Simulation summary

[PET-OMat-S (machine-learned potential)] NbFeSb [F-43m]: volume = 17.7 Å^3/atom